First-principles data

TiVO4 (space group Pmma), (100) surface, 5.7 Å film by PBEsol+DMFT → largest screened d-shell local moment in the paramagnetic phase 0.916 Bohr magnetons, largest instantaneous d-electron local moment 1.697 Bohr magnetons
trigonal V8Ga2C3N3 (space group P-3m1) by PBEsol+DMFT → largest screened d-shell local moment in the paramagnetic phase 0.400 Bohr magnetons, largest instantaneous d-electron local moment 1.833 Bohr magnetons
orthorhombic Ni5PdAgBi (space group Amm2) by PBEsol+DMFT → largest screened d-shell local moment in the paramagnetic phase 0.302 Bohr magnetons, largest instantaneous d-electron local moment 1.004 Bohr magnetons, effective mass enhancement 2.203
hexagonal trinickel silicide (space group P63/mmc), Pt(Ni), 1 in 18 by PBEsol+DMFT → largest screened d-shell local moment in the paramagnetic phase 0.088 Bohr magnetons, largest instantaneous d-electron local moment 1.000 Bohr magnetons
paramontroseite vanadium dioxide, (100) surface plane, 4.6 Å film by PBEsol+DMFT → largest screened d-shell local moment in the paramagnetic phase 0.684 Bohr magnetons, largest instantaneous d-electron local moment 1.600 Bohr magnetons, effective mass enhancement 2.026
orthorhombic Ag2Cu2O3 (space group Fddd), N(O) (next to 4 Cu), 1 in 12 by PBEsol+DMFT → largest screened d-shell local moment in the paramagnetic phase 0.789 Bohr magnetons, largest instantaneous d-electron local moment 0.939 Bohr magnetons
HfZrVN3 (space group Imm2), (010) surface, 6.7 Å film by PBEsol+DMFT → largest screened d-shell local moment in the paramagnetic phase 2.379 Bohr magnetons, largest instantaneous d-electron local moment 2.688 Bohr magnetons
monoclinic FeSb2F8 (space group C2/m) by PBEsol+DMFT → largest screened d-shell local moment in the paramagnetic phase 3.925 Bohr magnetons, largest instantaneous d-electron local moment 3.934 Bohr magnetons
orthorhombic Co2ZnSi (space group Cmmm) by PBEsol+DMFT → largest screened d-shell local moment in the paramagnetic phase 0.170 Bohr magnetons, largest instantaneous d-electron local moment 1.311 Bohr magnetons, effective mass enhancement 1.433
orthorhombic chromium diarsenide (space group Pnn2) by PBEsol+DMFT → largest screened d-shell local moment in the paramagnetic phase 2.469 Bohr magnetons, largest instantaneous d-electron local moment 2.885 Bohr magnetons
CaV2O5 (space group Pmmn) by PBEsol+DMFT → largest screened d-shell local moment in the paramagnetic phase 0.990 Bohr magnetons, largest instantaneous d-electron local moment 1.577 Bohr magnetons
monoclinic Ni2Cu (space group C2/c), (001) surface plane, 6.1 Å film by PBEsol+DMFT → largest screened d-shell local moment in the paramagnetic phase 0.514 Bohr magnetons, largest instantaneous d-electron local moment 1.024 Bohr magnetons, effective mass enhancement 3.167
tetragonal MnFe5PdNi3 (space group P4mm), Al(Ni) (site 2 of 3), 16.7% Al by PBEsol+DMFT → largest screened d-shell local moment in the paramagnetic phase 3.189 Bohr magnetons, largest instantaneous d-electron local moment 3.463 Bohr magnetons
TiMn2Al (space group P4/mmm), neutral Al vacancy, 32-atom cell by PBEsol+DMFT → largest screened d-shell local moment in the paramagnetic phase 2.051 Bohr magnetons, largest instantaneous d-electron local moment 2.706 Bohr magnetons
hexagonal Co3Ag (space group P-6m2) by PBEsol+DMFT → largest screened d-shell local moment in the paramagnetic phase 1.064 Bohr magnetons, largest instantaneous d-electron local moment 1.697 Bohr magnetons
tetragonal Mg3MnO4 (space group I4/mmm), (100) surface plane, 4.3 Å film by PBEsol+DMFT (remark: not the ground state) → largest screened d-shell local moment in the paramagnetic phase 4.846 Bohr magnetons, largest instantaneous d-electron local moment 4.861 Bohr magnetons
MnBi2S4 (space group I41/amd), Ge substituting for Bi, 1 in 8 by PBEsol+DMFT → largest screened d-shell local moment in the paramagnetic phase 4.641 Bohr magnetons, largest instantaneous d-electron local moment 4.683 Bohr magnetons
hexagonal Ta3FeS6 (space group P6322), Co(Fe), 1 in 4 by PBEsol+DMFT → largest screened d-shell local moment in the paramagnetic phase 0.790 Bohr magnetons, largest instantaneous d-electron local moment 1.577 Bohr magnetons
monoclinic CoTi2S4 (space group C2/m), (010) surface plane, 6.6 Å film by PBEsol+DMFT → largest screened d-shell local moment in the paramagnetic phase 0.665 Bohr magnetons, largest instantaneous d-electron local moment 1.544 Bohr magnetons, effective mass enhancement 1.666
trigonal Ca2RuZn6 (space group P-3m1), (0001) surface plane, 5.8 Å film by PBEsol+DMFT → largest screened d-shell local moment in the paramagnetic phase 0.084 Bohr magnetons, largest instantaneous d-electron local moment 1.288 Bohr magnetons, effective mass enhancement 1.038
monoclinic BaRuO4 (space group P21/c), S(O) (site 4 of 4), 1 in 16 by PBEsol+DMFT → largest screened d-shell local moment in the paramagnetic phase 1.299 Bohr magnetons, largest instantaneous d-electron local moment 1.966 Bohr magnetons
trigonal RuAgF6 (space group P-31c) by PBEsol+DMFT → largest screened d-shell local moment in the paramagnetic phase 2.706 Bohr magnetons, largest instantaneous d-electron local moment 2.904 Bohr magnetons
orthorhombic NbV3Se8 (space group Imm2) by PBEsol+DMFT → largest screened d-shell local moment in the paramagnetic phase 0.907 Bohr magnetons, largest instantaneous d-electron local moment 1.982 Bohr magnetons, effective mass enhancement 1.736
tetragonal V3Pd2 (space group I4/mmm) by PBEsol+DMFT → largest screened d-shell local moment in the paramagnetic phase 0.239 Bohr magnetons, largest instantaneous d-electron local moment 1.927 Bohr magnetons
tetragonal PtPdAuGa (space group P4mm) by PBEsol+DMFT → largest screened d-shell local moment in the paramagnetic phase 0.021 Bohr magnetons, largest instantaneous d-electron local moment 0.692 Bohr magnetons, effective mass enhancement 1.008
tetragonal LaRuFeP2 (space group I-4m2) by PBEsol+DMFT → largest screened d-shell local moment in the paramagnetic phase 0.218 Bohr magnetons, largest instantaneous d-electron local moment 1.703 Bohr magnetons
tetragonal Mn4Co5Ni (space group P4/mmm), Fe(Mn) (14-fold site), 25% Fe by PBEsol+DMFT → largest screened d-shell local moment in the paramagnetic phase 3.330 Bohr magnetons, largest instantaneous d-electron local moment 3.539 Bohr magnetons
monoclinic Cr5S8 (space group C2/m), O(S) (site 2 of 3), 1 in 16 by PBEsol+DMFT (remark: not the ground state) → largest screened d-shell local moment in the paramagnetic phase 3.104 Bohr magnetons, largest instantaneous d-electron local moment 3.351 Bohr magnetons
orthorhombic ruthenium diboride, Ca(Ru), 1 in 8 by PBEsol+DMFT → largest screened d-shell local moment in the paramagnetic phase 0.115 Bohr magnetons, largest instantaneous d-electron local moment 1.516 Bohr magnetons
monoclinic MnCo2CuN (space group P2/m), Zn(Cu), 1 in 6 by PBEsol+DMFT → largest screened d-shell local moment in the paramagnetic phase 2.952 Bohr magnetons, largest instantaneous d-electron local moment 3.247 Bohr magnetons
MoNiAs (space group P-62m) by PBEsol+DMFT → largest screened d-shell local moment in the paramagnetic phase 0.187 Bohr magnetons, largest instantaneous d-electron local moment 1.794 Bohr magnetons
RhCo2Pt, thin (100)-oriented layer, about 7 Å thick by PBEsol+DMFT → largest screened d-shell local moment in the paramagnetic phase 1.641 Bohr magnetons, largest instantaneous d-electron local moment 1.909 Bohr magnetons, effective mass enhancement 3.611